Calculated properties

We ran LAK on r2SCAN geometries on an H atom (neighbours Zn at 1.74 Å (which has 4 O), Ga at 2.03 Å (3 O); nearest O at 2.48 and 2.61 Å; H at 1.82 Å) with the most spin in its sphere at an O vacancy holding two H (charge +1; as two H on metals; the missing O was bonded to 2 Ga and 1 Zn; nearest metals Ga at 1.8 Å, Ga at 2.2 Å, Zn at 2.3 Å, Ga at 2.9 Å and Ga at 3.2 Å) in amorphous gallium-zinc oxide (5:1 Ga:Zn) (remark: a learned potential made the glass; the structure isn't a minimum in HSE06; this form is never the stable one in HSE06) and found that its s-projected atomic spin population (PAW sphere) is 0.248 electrons.
We ran HSE06 on r2SCAN geometries on a Zn atom (neighbours O at 1.93, 1.94 and 2.00 Å; H at 1.61 Å; nearest metal Zn at 2.51 Å; 1.61 Å from the defect) at an O vacancy holding one H (charge 0; as H on metal; the missing O was bonded to 1 In and 3 Zn; nearest metals Zn at 1.6 Å, In at 2.1 Å, Zn at 2.1 Å, Zn at 2.1 Å and Zn at 3.1 Å) in amorphous In-Zn oxide (In:Zn = 1:3) (remark: a learned potential made the glass; it may ionize in a larger cell; this form is never the stable one in HSE06) and found that its s-projected atomic spin population (PAW sphere) is 0.004 electrons, its p-orbital spin population in the atom's PAW sphere is 0.007 electrons and its d-orbital spin population in the atom's PAW sphere is 0.009 electrons.
When an O atom (neighbours Ga at 1.84 Å (which has 4 O), Ga at 1.91 Å (5 O), Ga at 1.93 Å (3 O); 2.57 Å from the defect) at an O vacancy with one H 2.4 Å away (charge 0; as H on metal; the missing O was bonded to 2 In and 1 Ga; the metals nearest to the vacant site are Ga at 1.7 Å, In at 2.0 Å, In at 2.6 Å, In at 3.1 Å and Ga at 3.5 Å) in amorphous indium-gallium oxide (1:2 In:Ga) is calculated with r2SCAN (remark: a learned potential made the glass; this form is never the stable one in HSE06), the s-projected atomic spin population (PAW sphere) is 0.007 electrons and the p-orbital spin population in the atom's PAW sphere is 0.046 electrons.
When an O atom (neighbours Ga at 1.84 Å (which has 4 O), Ga at 1.85 Å (4 O), In at 2.17 Å (3 O); 2.86 Å from the defect) at an O vacancy holding one H (charge 0; as H on metal; the missing O was bonded to 4 In; nearest metals In at 2.2 Å, In at 2.3 Å, In at 2.6 Å, In at 2.7 Å and Ga at 3.6 Å) in low-density a-InGaZnO$_{4}$ model with ρ = 5.53 g·cm⁻³ is calculated with HSE06 on r2SCAN geometries (remark: a learned potential made the glass; this form is never the stable one in HSE06), the s-projected atomic spin population (PAW sphere) is 0.013 electrons and the p-orbital spin population in the atom's PAW sphere is 0.057 electrons.